Within DFT (r2SCAN), Chevrel LiMo<sub>6</sub>Se<sub>8</sub> (remark: the magnetic order is undecided) is found to have a largest atomic moment of 0.05 μB, a magnetisation of 0.02 T, a size of the spin polarisation at Fermi level of 10 % and a lead of parallel spins over the best other order of 0.0 meV per magnetic atom. CdInAlS4 (I-4) was studied in hybrid DFT (HSE06), where its theoretical least direct gap equals 3.22 eV. half-Heusler TaCoSn was studied in DFT (r2SCAN), where its bulk modulus equals 180 GPa. In2 S1 Se2 (I4<sub>1</sub>md, #109) was studied in DFT (r2SCAN), where its magnetic moment equals 0.0 μB/atom. Al1 Dy2 S1 (Cmcm, #63) was studied in DFT (r2SCAN), where its density equals 7.00 g/cm³, its energy above competing phases equals 8 meV/atom and its states at Fermi level equals 0.43 per eV per atom. B4 Co4 Mg1 Sc1 (P4/mmm, #123) was studied in DFT (r2SCAN), where its shear modulus equals 120 GPa and its Young's modulus equals 297 GPa. Ni2 Th1 (P6/mmm, #191) was studied in r2SCAN+DMFT at 600 K with a fixed double counting, where its magnetic ions' share of the states at the poorer edge of the gap by DMFT, taken as 0 if there is no gap or a wide band sets it equals 0.00 %. S1 Sb2 Se2 (R-3m, #166) was studied in rVV10, where its formation energy equals -0.3 eV/atom. Within r2SCAN+rVV10, Cu1 H2 O12 Se4 Sr2 (P-1, #2) is found to have a magnetic moment of 0.0 μB/atom. Within AFQMC on cohesion (against r2SCAN), MgBe2N2 (P-3m1) is found to have a correction by AFQMC to the cohesive energy of -0.10 eV per atom. Within spin-polarised G₀W₀@HSE06, TlMnF6 (P-1) is found to have a margin from the conduction edge up to the lowest empty d level by G0W0 from HSE06 of 0.00 eV. C4 Nb2 Ti3 (C2/m, #12) was studied in DFT (r2SCAN), where its formation energy equals -0.9 eV/atom.